Simulation summary

Calculations on an O atom (bonded to 1 In, 1 Ga and 2 Zn; 2.93 Å from the defect) at interstitial H (charge +1; as a hydroxyl; nearest metals Zn at 2.4 Å, Zn at 2.5 Å, In at 2.6 Å, In at 2.8 Å and Ga at 3.3 Å) in InGaZnO₄ quenched into the amorphous state at 3 K ps⁻¹ with r²SCAN (remark: such values missed their lab check; a learned potential made the glass) yield a ¹⁷O quadrupolar coupling constant C_Q of -1.52 MHz and an asymmetry η_Q of the quadrupole coupling tensor of 0.30. With HSE06 on r2SCAN geometries, we obtain for an O atom (neighbours Ga at 1.81 Å (which has 4 O), In at 2.10 Å (5 O), In at 2.19 Å (6 O); 2.87 Å from the defect) at an O vacancy (charge +2; the missing O was bonded to 1 In, 1 Ga and 1 Zn; nearest metals Zn at 2.1 Å, Ga at 2.7 Å, In at 2.9 Å, Zn at 3.4 Å and Ga at 3.5 Å) in amorphous In-Ga-Zn oxide (In:Ga:Zn = 1:2:1) (remark: such values missed their lab check; a learned potential made the glass; includes a lasting rearrangement of the glass) a ¹⁷O quadrupolar coupling constant C_Q of 4.43 MHz and an asymmetry η_Q of the quadrupole coupling tensor of 0.72. Calculations on an O atom (bonded to 1 In, 1 Ga and 2 Zn; 3.53 Å from the defect) at an O vacancy (charge 0; the missing O was bonded to 1 In, 1 Ga and 2 Zn; nearest metals Zn at 1.7 Å, In at 1.7 Å, Ga at 2.0 Å, Zn at 2.4 Å and Zn at 3.5 Å) in amorphous indium gallium zinc oxide with an atomic ratio of In:Ga:Zn = 2:1:3 with LAK on r2SCAN geometries (remark: such values missed their lab check; a learned potential made the glass; it may ionize in a larger cell; includes a lasting rearrangement of the glass) yield a ¹⁷O quadrupolar coupling constant C_Q of 3.24 MHz. Calculations on an O atom (bonded to 4 In; 3.80 Å from the defect) at interstitial H (charge -1; as a hydroxyl; nearest metals In at 2.4 Å, In at 2.5 Å, In at 2.9 Å, Ga at 2.9 Å and Ga at 3.3 Å) in amorphous indium gallium zinc oxide with an atomic ratio of In:Ga:Zn = 3:1:1 with r²SCAN (remark: such values missed their lab check; a learned potential made the glass; metals trap two of the electrons, and in HSE06 such forms are almost never as stable as charge +1) yield a ¹⁷O quadrupolar coupling constant C_Q of -2.20 MHz and an asymmetry η_Q of the quadrupole coupling tensor of 0.52. Calculations on an O atom (bonded to 1 In, 1 Ga and 1 Zn; 3.40 Å from the defect) at interstitial H (charge -1; as a hydroxyl; nearest metals Ga at 2.6 Å, In at 2.7 Å, In at 2.8 Å, In at 2.9 Å and Zn at 2.9 Å) in amorphous indium gallium zinc oxide with an atomic ratio of In:Ga:Zn = 1:4:1 with LAK on r2SCAN geometries (remark: such values missed their lab check; a learned potential made the glass; metals trap two of the electrons, and in HSE06 such forms are almost never as stable as charge +1; includes a lasting rearrangement of the glass) yield a ¹⁷O quadrupolar coupling constant C_Q of 2.32 MHz. With HSE06 on r2SCAN geometries, we obtain for an O atom (bonded to 1 In, 1 Ga and 2 Zn; to 1 In, 1 Ga and 1 Zn without the defect; 2.86 Å from the defect) at interstitial H (charge -1; as H on metal; nearest metals Zn at 1.7 Å, In at 2.0 Å, Ga at 2.5 Å, Zn at 3.0 Å and In at 3.1 Å) in amorphous indium gallium zinc oxide with an atomic ratio of In:Ga:Zn = 4:2:3 (remark: such values missed their lab check; a learned potential made the glass; usually not the lowest form at this charge; includes a lasting rearrangement of the glass) a ¹⁷O quadrupolar coupling constant C_Q of -2.22 MHz. Calculations on an O atom (bonded to 3 In; 3.98 Å from the defect) at interstitial H (charge -1; as a hydroxyl; nearest metals In at 2.4 Å, In at 2.4 Å, In at 2.5 Å, In at 2.9 Å and Ga at 3.0 Å) in amorphous indium gallium zinc oxide with an atomic ratio of In:Ga:Zn = 4:1:1 with LAK on r2SCAN geometries (remark: such values missed their lab check; a learned potential made the glass; metals trap two of the electrons, and in HSE06 such forms are almost never as stable as charge +1; includes a lasting rearrangement of the glass) yield a ¹⁷O quadrupolar coupling constant C_Q of 4.19 MHz. Calculations on an O atom (bonded to 2 In, 1 Ga and 1 Zn; 3.04 Å from the defect) at interstitial H (charge -1; as a hydroxyl; nearest metals Zn at 2.4 Å, In at 2.5 Å, Zn at 2.7 Å, Zn at 2.7 Å and In at 2.9 Å) in amorphous In-Ga-Zn oxide (In:Ga:Zn = 2:1:2) with HSE06 on r2SCAN geometries (remark: such values missed their lab check; a learned potential made the glass; metals trap two of the electrons, and in HSE06 such forms are almost never as stable as charge +1; includes a lasting rearrangement of the glass) yield a ¹⁷O quadrupolar coupling constant C_Q of -1.86 MHz.